BaSr$_2$Tl$_3$S$_3$Cl$_3$ (Cm), +1% biaxial strain in the (001) plane by PBEsol => strain energy per atom 0.913 meV per atom, average in-plane stress (tensile positive) 0.470 GPa
InB$_2$As$_3$ (Imm2), on the lattice of GaB2As3 by r²SCAN => theoretical smallest direct gap 0.375 eV
BaSr$_2$MgAg$_2$ (I4mm) by r2SCAN+SOC => ΔE$_f$ -0.16 eV per atom
Mo$_2$CuNi (Pmm2) by OFR2 => DOS within ~0.2 eV of E$_F$ 0.789 states/eV per atom, mean Fermi speed 3.065 10⁵ m/s